Simulation summary

compound  symmetry  system  theory  remark  result
CoAl  Pm-3m, #221  in biaxial tension in (110), equal strains in the plane, free along its normal  r²SCAN  run without spin, though a magnetic state lies lower at the highest stress  lowest phonon frequency (over a small supercell's wavevectors without the translations, negative if imaginary, at 12% biaxial strain) 1.89 THz
aqueous-phase rupture of the Ge–Si linkage in GeH(OH)2-SiH3, a cluster mimicking SiGe, by HF2⁻ in the presence of NH4⁺  -  3 further explicit waters, etchant at 1 mol/L, its parts already together, associative path  LC-ωPBE-D3(BJ)/SMD//B3LYP-D4  this method missed its lab check  Gibbs energy of the reactant complex relative to the separated reactants (25 °C) 18.1 kJ/mol; Gibbs energy of the first intermediate relative to the separated reactants (adduct, 25 °C) 36.8 kJ/mol; Gibbs energy of the second transition state relative to the separated reactants (Ge-Si breaks, 25 °C) 168.1 kJ/mol; Gibbs energy of the second intermediate relative to the separated reactants (with the bond broken and a new group on the center, 25 °C) 153.6 kJ/mol; Gibbs energy of the third transition state relative to the separated reactants (2 H transfers, 25 °C) 152.8 kJ/mol; Gibbs energy of the product complex relative to the separated reactants (25 °C) -18.2 kJ/mol
monoclinic (P21/c) Hf0.5Zr0.5O2 with Sc on 9.38% of the cation sites and P on 9.38% of the cation sites  -  stress-free, one quasi-random Hf13Zr13Sc3P3O64 cell  PBEsol  -  mean static permittivity (at fixed strain) 18.8; lowest principal static permittivity (at fixed strain) 15.8; middle principal static permittivity (at fixed strain) 17.5; highest principal static permittivity (at fixed strain) 23.1
reaction chd* → cyclo[CH2CHCHCHCHCH]* + H* on Rh(111) precovered with 1.9 (MeCp) per nm²  -  1.57 nm² cell, chd: 1,3-cyclohexadiene  harmonic transition-state theory on RPBE//rev-vdW-DF2  any barrier to entering the layer is left out; the saddle is mainly another motion than the bond's breaking; may be too fast, as any rise to the separated fragments isn't counted  log10 of the reaction probability per collision from the gas (300 °C, if the layer doesn't block it) -8.2